| Formula | Symmetry | Functional | Density of states within about 0.4 eV of the Fermi energy [states/eV per atom] |
|---|---|---|---|
| MnP-type NiSi | Pnma | r2SCAN | 0.260 |